Calculated properties

With harmonic transition-state theory on optB88-vdW//rev-vdW-DF2, we obtain for dissociation of adsorbed CHOH into adsorbed COH and an adsorbed H atom on Si-terminated MnP-type RhSi(011) (axes b < a < c) (remark: the same calculation in rev-vdW-DF2 missed its lab check on barriers) a log10 of the forward rate constant in s⁻¹ (200 °C) of -1.4, a log10 of the forward rate constant in s⁻¹ (300 °C) of 1.2, a log10 of the forward rate constant in s⁻¹ (400 °C) of 3.0 and a log10 of the backward rate constant in s⁻¹ (300 °C, per site at unit coverages) of 6.9.

Calculations on CH3C(CH)OH* → CH3C(C)OH* + H* on Cu(111) with harmonic transition-state theory on RPBE//rev-vdW-DF2 yield a log10 of the forward rate constant in s⁻¹ (200 °C) of 3.3, a log10 of the forward rate constant in s⁻¹ (300 °C) of 5.0, a log10 of the forward rate constant in s⁻¹ (400 °C) of 6.2 and a log10 of the backward rate constant in s⁻¹ (300 °C, per site at unit coverages) of 7.2.

Calculations on the reaction of adsorbed Al(CH3)2 with adsorbed MoCl4 to form adsorbed Al(CH3)2Cl and MoCl3 on Mo(110) with harmonic transition-state theory on r2SCAN+rVV10//rev-vdW-DF2 (remark: the same calculation in rev-vdW-DF2 missed its lab check on barriers; close to its periodic image, so may depend on the cell's size; only an estimate, as no saddle converged) yield a log10 of the forward rate constant in s⁻¹ (200 °C, per site at unit coverages) of 5.2, a log10 of the forward rate constant in s⁻¹ (300 °C, per site at unit coverages) of 6.5, a log10 of the forward rate constant in s⁻¹ (400 °C, per site at unit coverages) of 7.4 and a log10 of the backward rate constant in s⁻¹ (300 °C, per site at unit coverages) of 13.1.

Calculations on scission of SiI2* into SiI* and I* on the (011) face of IrSi terminated by Si (axes b < a < c) with harmonic transition-state theory on rev-vdW-DF2 (remark: this method missed its lab check on barriers) yield a log10 of the forward rate constant in s⁻¹ (200 °C) of 10.1, a log10 of the forward rate constant in s⁻¹ (300 °C) of 10.5, a log10 of the forward rate constant in s⁻¹ (400 °C) of 10.9 and a log10 of the reaction probability per collision from the gas (300 °C) of 0.0.

With harmonic transition-state theory on rev-vdW-DF2, we obtain for the reaction Ni(cyclo[CCHCHCHCH])* → Ni* + cyclo[CCHCHCHCH]* on Ni/Si-terminated NiSi(111) (remark: this method missed its lab check on barriers; the saddle is mainly another motion than the bond's breaking) a log10 of the forward rate constant in s⁻¹ (200 °C) of 3.7, a log10 of the forward rate constant in s⁻¹ (300 °C) of 5.4, a log10 of the forward rate constant in s⁻¹ (400 °C) of 6.5 and a log10 of the backward rate constant in s⁻¹ (300 °C, per site at unit coverages) of 6.9.

Calculations on the reaction step Ta(NH)I4(ad) → Ta(HI)NI3(ad) over ε-TaN(10-11) with nitrogen termination with harmonic transition-state theory on RPBE//rev-vdW-DF2 (remark: probably too high; only an estimate, as no saddle converged) yield a log10 of the forward rate constant in s⁻¹ (200 °C) of -5.8, a log10 of the forward rate constant in s⁻¹ (300 °C) of -2.3 and a log10 of the forward rate constant in s⁻¹ (400 °C) of 0.2.

With harmonic transition-state theory on RPBE//rev-vdW-DF2, we obtain for the reaction Al(CH3CH(CH2)CH3)3Cl* → Al(CH3CH(CH2)CH3)2Cl* + CH3CH(CH2)CH3* on Al/Co-terminated CoAl(110) (remark: an earlier saddle may be higher) a log10 of the forward rate constant in s⁻¹ (200 °C) of 10.9, a log10 of the forward rate constant in s⁻¹ (300 °C) of 11.3, a log10 of the forward rate constant in s⁻¹ (400 °C) of 11.5 and a log10 of the backward rate constant in s⁻¹ (300 °C, per site at unit coverages) of 1.9.

With harmonic transition-state theory on r2SCAN+rVV10//rev-vdW-DF2, we obtain for H atom transfer from adsorbed CH3NCH2 to the Si-terminated CoSi2(111) surface, leaving CH3NCH* (remark: the same calculation in rev-vdW-DF2 missed its lab check on barriers) a log10 of the forward rate constant in s⁻¹ (200 °C) of 7.2, a log10 of the forward rate constant in s⁻¹ (300 °C) of 8.5, a log10 of the forward rate constant in s⁻¹ (400 °C) of 9.3, a log10 of the backward rate constant in s⁻¹ (300 °C, per site at unit coverages) of 5.0 and a log10 of the reaction probability per collision from the gas (300 °C) of 0.0.

Calculations on the reaction Ir(EtCp)(cod)* → Ir(cyclo[CCH2CH2CHCHCH2CH2CH])(EtCp)* + H* on Ir(111) precovered with 1.2 (EtCp) per nm² (1.61 nm² cell, cod: 1,5-cyclooctadiene) with harmonic transition-state theory on rev-vdW-DF2 (remark: this method missed its lab check on clean surfaces' barriers; may be too fast, as any rise to the separated fragments isn't counted) yield a log10 of the forward rate constant in s⁻¹ (200 °C) of 6.9, a log10 of the forward rate constant in s⁻¹ (300 °C) of 7.9 and a log10 of the forward rate constant in s⁻¹ (400 °C) of 8.7.

With harmonic transition-state theory on rev-vdW-DF2, we obtain for the reaction Ni(dmap)* → Ni(CH3N(CH3)CH2C(CH3)O)* + H* on Ni(111) (dmap: 1-dimethylamino-2-propoxide) (remark: this method missed its lab check on barriers) a log10 of the forward rate constant in s⁻¹ (200 °C) of 5.8, a log10 of the forward rate constant in s⁻¹ (300 °C) of 7.2, a log10 of the forward rate constant in s⁻¹ (400 °C) of 8.2 and a log10 of the backward rate constant in s⁻¹ (300 °C, per site at unit coverages) of 5.8.

With harmonic transition-state theory on rev-vdW-DF2, we obtain for *SiH3N(C(CH3)(NCH3))(CH3) → *Me-amd + *SiH3 on NiSi2(111) (Si-term.) (Me-amd: N,N'-dimethylacetamidinate) (remark: this method missed its lab check on barriers; it probably has a faster way to split) a log10 of the forward rate constant in s⁻¹ (200 °C) of 8.3, a log10 of the forward rate constant in s⁻¹ (300 °C) of 8.9, a log10 of the forward rate constant in s⁻¹ (400 °C) of 9.4, a log10 of the backward rate constant in s⁻¹ (300 °C, per site at unit coverages) of 1.6 and a log10 of the reaction probability per collision from the gas (300 °C) of -1.1.

Calculations on the reaction Sc(Me-amd)Cp2* + H* → ScCp2* + HMe-amd* on Al/Sc-terminated Al3Sc(111) (HMe-amd: N,N'-dimethylacetamidine, Me-amd: N,N'-dimethylacetamidinate) with harmonic transition-state theory on r2SCAN+rVV10//rev-vdW-DF2 (remark: the same calculation in rev-vdW-DF2 missed its lab check on barriers; only an estimate, as no saddle converged) yield a log10 of the forward rate constant in s⁻¹ (200 °C, per site at unit coverages) of -16.4, a log10 of the forward rate constant in s⁻¹ (300 °C, per site at unit coverages) of -11.2, a log10 of the forward rate constant in s⁻¹ (400 °C, per site at unit coverages) of -7.6 and a log10 of the backward rate constant in s⁻¹ (300 °C, per site at unit coverages) of -7.7.

With harmonic transition-state theory on rev-vdW-DF2, we obtain for the reaction Ti(CH3NCH2)(N(CH3)2)3* → Ti(N(CH3)2)3* + CH3NCH2* on Si-terminated C54-TiSi2(111) (remark: this method missed its lab check on barriers; the surface itself rearranges) a log10 of the forward rate constant in s⁻¹ (200 °C) of 2.1, a log10 of the forward rate constant in s⁻¹ (300 °C) of 3.9, a log10 of the forward rate constant in s⁻¹ (400 °C) of 5.3 and a log10 of the backward rate constant in s⁻¹ (300 °C, per site at unit coverages) of -1.1.

With harmonic transition-state theory on r2SCAN+rVV10//rev-vdW-DF2, we obtain for the fragmentation of adsorbed SiF2CH3 into CH3 and SiF2 adspecies on Si-terminated Mo3Si(110) (remark: the same calculation in rev-vdW-DF2 missed its lab check on barriers) a log10 of the forward rate constant in s⁻¹ (200 °C) of 4.9, a log10 of the forward rate constant in s⁻¹ (300 °C) of 6.1, a log10 of the forward rate constant in s⁻¹ (400 °C) of 7.0 and a log10 of the backward rate constant in s⁻¹ (300 °C, per site at unit coverages) of 7.0.

With harmonic transition-state theory on optB88-vdW//rev-vdW-DF2, we obtain for CH2OH* → CHOH* + H* on Pt(111) (remark: the same calculation in rev-vdW-DF2 missed its lab check on barriers) a log10 of the forward rate constant in s⁻¹ (200 °C) of 7.3, a log10 of the forward rate constant in s⁻¹ (300 °C) of 8.2, a log10 of the forward rate constant in s⁻¹ (400 °C) of 8.8 and a log10 of the backward rate constant in s⁻¹ (300 °C, per site at unit coverages) of 6.5.

With harmonic transition-state theory on r2SCAN+rVV10//rev-vdW-DF2, we obtain for the surface reaction Ti(NH2)Cl3* + H* ⟶ Ti(NH2)Cl2* + HCl* on the N/Ti-terminated TiN(100) slab (remark: the same calculation in rev-vdW-DF2 missed its lab check on barriers; freeing the products takes more than this barrier; only an estimate, as no saddle converged; a reactant or product has no intact minimum) a log10 of the forward rate constant in s⁻¹ (200 °C, per site at unit coverages) of -10.8, a log10 of the forward rate constant in s⁻¹ (300 °C, per site at unit coverages) of -6.4 and a log10 of the forward rate constant in s⁻¹ (400 °C, per site at unit coverages) of -3.4.

With harmonic transition-state theory on RPBE//rev-vdW-DF2, we obtain for the reaction Ru(chd)(CO)3* + O* → Ru(CO)3* + cyclo[CH(O)CH2CH2CHCHCH]* on Ru(0001) precovered with 7.5 O per nm² (1.59 nm² cell, chd: 1,3-cyclohexadiene) (remark: the barrier may be too high, as the path starts above the reactants' lowest state; only an estimate, as no saddle converged; may be too fast, as any rise to the separated fragments isn't counted) a log10 of the forward rate constant in s⁻¹ (200 °C, per site at unit coverages) of -17.7, a log10 of the forward rate constant in s⁻¹ (300 °C, per site at unit coverages) of -11.9 and a log10 of the forward rate constant in s⁻¹ (400 °C, per site at unit coverages) of -7.8.

With harmonic transition-state theory on RPBE//rev-vdW-DF2, we obtain for the elementary step SiHOC(CH3)(CHC(CH3)(O))(ads) → acac(ads) + SiH(ads) on the Rh(211) surface (acac: acetylacetonate) (remark: a bond is so stretched that an adsorbate may be little more than its pieces) a log10 of the forward rate constant in s⁻¹ (200 °C) of 11.8, a log10 of the forward rate constant in s⁻¹ (300 °C) of 12.0 and a log10 of the forward rate constant in s⁻¹ (400 °C) of 12.1.

Calculations on scission of SiClI3* into SiI3* and Cl* on the (011) face of PtSi terminated by Si (axes b < a < c) with harmonic transition-state theory on RPBE//rev-vdW-DF2 (remark: a pose with a barely broken bond is lower; the path may rise further; it probably has a faster way to split; only an estimate, as no saddle converged; the reactant is unbound in this method, so this means little) yield a log10 of the forward rate constant in s⁻¹ (200 °C) of 11.9, a log10 of the forward rate constant in s⁻¹ (300 °C) of 12.1 and a log10 of the forward rate constant in s⁻¹ (400 °C) of 12.2.

Calculations on F atom transfer from adsorbed AlFI2 to the Al-terminated Al3Ti(110) surface, leaving AlI2* with harmonic transition-state theory on optB88-vdW//rev-vdW-DF2 (remark: the same calculation in rev-vdW-DF2 missed its lab check on barriers) yield a log10 of the forward rate constant in s⁻¹ (200 °C) of 7.5, a log10 of the forward rate constant in s⁻¹ (300 °C) of 8.4, a log10 of the forward rate constant in s⁻¹ (400 °C) of 9.1, a log10 of the backward rate constant in s⁻¹ (300 °C, per site at unit coverages) of 11.2 and a log10 of the reaction probability per collision from the gas (300 °C) of 0.0.

Calculations on C2H5* → C2H4* + H* on Al/Ni-terminated NiAl(110) with harmonic transition-state theory on optB88-vdW//rev-vdW-DF2 (remark: the same calculation in rev-vdW-DF2 missed its lab check on barriers) yield a log10 of the forward rate constant in s⁻¹ (200 °C) of 3.5, a log10 of the forward rate constant in s⁻¹ (300 °C) of 5.0, a log10 of the forward rate constant in s⁻¹ (400 °C) of 6.1 and a log10 of the backward rate constant in s⁻¹ (300 °C, per site at unit coverages) of 6.3.

Calculations on the reaction Ni(CO)* → Ni* + CO* on Ni-terminated δ-Ni2Si(100) (axes b < a < c) with harmonic transition-state theory on rev-vdW-DF2 (remark: this method missed its lab check on barriers) yield a log10 of the forward rate constant in s⁻¹ (200 °C) of 7.6, a log10 of the forward rate constant in s⁻¹ (300 °C) of 8.4, a log10 of the forward rate constant in s⁻¹ (400 °C) of 9.0 and a log10 of the backward rate constant in s⁻¹ (300 °C, per site at unit coverages) of 8.8.

With harmonic transition-state theory on r2SCAN+rVV10//rev-vdW-DF2, we obtain for the reaction RuH* → Ru* + H* on Ru/Si-terminated CsCl-type RuSi(110) (remark: the same calculation in rev-vdW-DF2 missed its lab check on barriers) a log10 of the forward rate constant in s⁻¹ (200 °C) of 9.9, a log10 of the forward rate constant in s⁻¹ (300 °C) of 10.5, a log10 of the forward rate constant in s⁻¹ (400 °C) of 10.9 and a log10 of the backward rate constant in s⁻¹ (300 °C, per site at unit coverages) of 10.8.

With harmonic transition-state theory on r2SCAN+rVV10//rev-vdW-DF2, we obtain for the reaction SiCl2CH3* → CH3* + SiCl2* on Si-terminated hexagonal MoSi2(10-11) (remark: the same calculation in rev-vdW-DF2 missed its lab check on barriers) a log10 of the forward rate constant in s⁻¹ (200 °C) of 5.6, a log10 of the forward rate constant in s⁻¹ (300 °C) of 6.8, a log10 of the forward rate constant in s⁻¹ (400 °C) of 7.6 and a log10 of the backward rate constant in s⁻¹ (300 °C, per site at unit coverages) of 2.8.